Computed values

a free-standing (011) film of 8 cation layers cut from monoclinic (P21/c) Hf0.5Zr0.5O2 (Hf and Zr in alternate planes, with 3 NH3 taken up on each face per 38 Å² cell) was studied in one-shot HSE06 on r2SCAN+rVV10 orbitals and geometries (remark: not checked against measurements; sensitive to the arrangement of H), where its change in ionisation energy from the bare film (from the bulk band edge, mean of both faces) equals -1.89 eV.